First-principles data

## uncovered (111) face of CoSi2 with a terminal silicon–cobalt–silicon trilayer, Si atom (bonded to O and 3 C) of intact adsorbed SiMe3(OH), coverage 0.91 per nm²
PBEsol ΔSCF on r2SCAN+rVV10 geometries results
remark: not checked against measurements; the hole is probably overscreened in this small cell
core-level Si 2p3/2 binding-energy shift (relative to Si bonded to O and 3 C in gaseous SiMe3(OH), after adding the adsorbate-free surface's work function): 0.35 eV

## amorphous Si3N4, reaction Si-N + NH3 → Si-NH2 + H-N of one molecule with one Si-N bond, at one 1.74 Å bond picked as typical, with the attacked Si bonded to 4 N, and the leaving N to 3 Si at angles of 109° and 130° to the bond
PBE0-D3(BJ) on r2SCAN+rVV10 geometries results
remark: barely checked against measurements; a learned potential made the glass; other bonds change too; probably about 0.2 eV too low, to judge by coupled cluster on molecules; includes the molecule's move from another atom, where it may react more easily; the attacked bond doesn't fully break; a higher saddle may lie on the way
activation energy Ea from the lowest-energy pre-reaction state at the bond: 1.39 eV

## H interstitial near the SiO2/4H-SiC(1-100) interface, 5.6 Å into the amorphous SiO2 from interface 2, bonded to 1 O at charge +1, bonded to 1 Si at charge -1
HSE results
remark: one site in one model; shallow levels aren't counted
thermodynamically stable charge state with EF at the 4H-SiC valence band maximum: 1 e
stable charge state for EF at the 4H-SiC conduction band minimum: -1 e

## unimolecular decomposition of CHFBr(g) to CHF(g) and Br(g)
B2GP-PLYP-D3(BJ)//ωB97X-D3(BJ) results
remark: not checked against measurements
bond dissociation energy at 0 K: 2.81 eV

## 4H-SiC, Ru-on-Si substitution, 4H polytype, hexagonal (h) Si site, neutral, averaged over directions
PBEsol (partly with r2SCAN force constants) + T-matrix and Boltzmann transport results
remark: the same calculation in r2SCAN missed its lab check; from a small supercell, whose images affect the defect strongly
threshold defect concentration (10% decrease in lattice thermal conductivity κ_lat, 300 K): 1.1e+18 per cm³
threshold defect concentration (50% decrease in lattice thermal conductivity κ_lat, 300 K): 4.6e+19 per cm³

## gas-phase reaction GaMe2(NEt2) → GaMe(NEt2) + Me
a collision-limit estimate on CCSD(T)//PBE0-D3(BJ) results
remark: not checked against measurements
log₁₀ of the upper-bound high-pressure-limit rate coefficient in s⁻¹ at 200 °C: -17.3
log₁₀ of the upper-bound high-pressure-limit rate coefficient in s⁻¹ at 300 °C: -11.0
log₁₀ of the upper-bound high-pressure-limit rate coefficient in s⁻¹ at 400 °C: -6.6

## gaseous MoCp(CO)2, name: dicarbonyl(cyclopentadienyl)molybdenum
ωB97M-V without VV10//ωB97X-D3(BJ) results
remark: not checked against measurements
mean static electronic polarizability volume α′: 18.6 Å³

## the gas-phase reaction ZrEtCl3 → ZrHCl3 + C2H4
r2SCAN-D4//PBE0-D3(BJ) results
remark: not checked against measurements; the saddle lies below the separated products
HTS − H_reactants at 298 K, single step: 119.7 kJ/mol

## Re2Lu [P63/mmc], r2SCAN structure
r2SCAN with spin–orbit coupling results
ρλ along the a axis at constant λ: 15.3 ×10⁻¹⁶ Ω m²
ρλ along the c axis at constant λ: 13.5 ×10⁻¹⁶ Ω m²
resistivity × mean free path (constant MFP, based on direction-averaged conductivity): 14.6 ×10⁻¹⁶ Ω m²

## MoSi2 [I4/mmm], C11b structure, in tension along [110], other stresses relaxed
r²SCAN results
remark: past the first instability in r2SCAN
Cauchy stress at 27.5% tensile strain: 38.8 GPa

## abstraction reaction ZnCl2 + CH3 → ZnCl + CH3Cl in the gas phase
r2SCAN-D4//ωB97X-D3(BJ) results
remark: the same calculation in ωB97M-V missed its lab check on activation energies; the saddle lies below the separated products
ΔH‡ (298 K, doublet path, vs. separated reactants): 83.5 kJ/mol

## Ta [Im-3m], free-standing 1.17 nm thick (110) film, 5 atomic layers
PBEsol on rescaled r2SCAN geometries results
remark: not checked against measurements
energy per atom relative to the bulk crystal at 0 K: 0.494 eV atom⁻¹
excess energy per unit nominal surface area at 0 K: 2.60 J/m^2

## AlCo [Pm-3m], freestanding nanowire (growth direction [111], diameter 1.06 nm), 38 atoms per repeat, as Al19Co19, 300 K, current along the wire
r2SCAN on rescaled PBEsol geometries results
remark: not checked against measurements
ballistic Landauer conductance: 4.93 G₀
ballistic conductance per unit area: 0.437 ×10¹⁵ S/m²
specific ballistic conductance (G/A) divided by its bulk value: 1.15
ratio of electrical conductivity to that of the bulk for a common constant relaxation time: 0.779
percentage of ballistic conductance carried by majority-spin electrons: 38 %

## unimolecular decomposition of SnI2(g) to SnI(g) and I(g)
ωB97M-V//ωB97X-D3(BJ) results
remark: not checked against measurements
bond dissociation energy at 0 K: 2.51 eV

## 2H-MoSe2, Y-on-Mo substitution
r2SCAN+rVV10 with HSE06 band edges results
remark: a charge may not be stable; this method missed its lab check
lowest stable net charge: -3 e

## CHCHC* → CHC* + CH* reaction on silicon-terminated IrSi(011) (axes b < a < c)
rev-vdW-DF2 results
remark: the barrier may be far too high, as the path may not begin at the reactant's lowest pose
transition-state C–C bond length for the bond being broken: 2.33 Å
transition-state imaginary-mode wavenumber with immobile slab atoms, sign dropped: 231 1/cm
net charge on the adsorbate at the saddle point (Bader partitioning): -1.09 e
ZPE correction to Ea,fwd: -0.10 eV

## splitting of surface-bound MoO(NH2)(OH) into surface-bound MoO(NH)(OH) and one hydrogen adatom on the (001) face of beta-Mo2N terminated by molybdenum and nitrogen
optB88-vdW//rev-vdW-DF2 results
remark: the same calculation in rev-vdW-DF2 missed its lab check; the program warned about an electronic state
reaction barrier measured from the adsorbed reactant: 1.44 eV

## C overlayer of adatoms on Al-terminated Al3Ta(110), 1.4 nm² cell
r2SCAN+rVV10//rev-vdW-DF2 results
remark: not checked against measurements; the surface itself rearranges
average formation energy per adsorbate at a coverage of 9.3 nm⁻², relative to gas-phase CH4 and H2: 2.27 eV
average formation energy per adsorbate at a coverage of 10.0 nm⁻², relative to gas-phase CH4 and H2: 2.26 eV

## wet-etch step in which HF in water breaks the Ge-S bond of the GeS2 cluster model GeH2(OH)-SGeH3, 3 further explicit waters, etchant at 1 mol/L, associative path
r2SCAN-D4/SMD//B3LYP-D4 results
remark: this method missed its lab check; the change with temperature is unreliable
decadic logarithm of the Eyring–Polanyi rate per bond in s⁻¹ at 80 °C with etchant at 1 mol dm⁻³: 2.4

## isolated system of one neutral potassium atom and one neutral vanadium atom, lowest electronic state found, relative to the separate atoms
scalar-relativistic MP2 results
remark: not checked against measurements
interaction potential at an internuclear distance of 0.25 Å: 5332.2 eV
interaction potential at an internuclear distance of 0.3 Å: 3500.0 eV
interaction potential at an internuclear distance of 0.35 Å: 2386.7 eV
interaction potential at an internuclear distance of 0.4 Å: 1672.0 eV
interaction potential at an internuclear distance of 0.45 Å: 1205.3 eV
interaction potential at an internuclear distance of 0.5 Å: 895.9 eV

## SiOCH model surface of methylated a-SiO2 (2.8 Si-CH3/nm², 1.4 OH/nm²), reaction O-H* + Ru(EtCp)(dmpd) → O-Ru(EtCp)* + Hdmpd (Ru(EtCp)(dmpd) = (2,4-dimethylpentadienyl)(ethylcyclopentadienyl)ruthenium) at a full inhibitor layer of (dimethylamino)trimethylsilane (bound by SiMe3(NMe2) + H* → SiC3H9* + C2H7N; 0.7 per nm²), 1.45 nm² cell
r2SCAN+rVV10 results
remark: not checked against measurements; one patch of a glass that a learned potential made; the slab may have a lower form; the top may be a constrained point on the way into the layer
energy of the transition state with respect to the separated reactants: 1.08 eV
ΔETS, inhibited minus uninhibited surface, each at its best site: 0.65 eV

## hydroxylated (001) surface of monoclinic HfO2 with 7.6 bridging OH groups per nm², Cl atom (in Cl4Ta; bonded to Ta; one of 2 alike) of the adsorbed product of the step O-H* + TaCl5 → O-TaCl4* + HCl, coverage 0.95 per nm²
HSE06 ΔSCF on r2SCAN+rVV10 geometries results
remark: not checked against measurements; the product may have lower forms
chemical shift ΔEb of the Cl 2p3/2 photoelectron line against its mean position for the different Ta-bonded Cl atoms in TaCl5 vapour: -2.12 eV

## H-containing amorphous SiOCN (11 at.% H, simulated as Si40O40N18C10H14), reaction Si-O + H2 → Si-H + H-O of one molecule with one Si-O bond, at one 1.68 Å bond picked for a low transition state, with the attacked Si bonded to 2 O, 1 N and 1 C, and the leaving O to 2 Si at an angle of 153° to the bond
r2SCAN on r2SCAN+rVV10 geometries results
remark: the same calculation in r2SCAN+rVV10 missed its lab check on reaction energies; the glass is a bond-switching model
reaction energy ΔE referenced to the isolated molecule and the bare glass, negative if favorable: 0.56 eV

## Al(CH3CH(CH2)CH3)2F* → Al(CH3CH(CH2)CH3)F* + CH3CH(CH2)CH3* on the Al-terminated Al3Ti(110) surface
RPBE//rev-vdW-DF2 results
remark: this method puts whole depositions too far uphill
reaction energy with each species adsorbed separately: -0.35 eV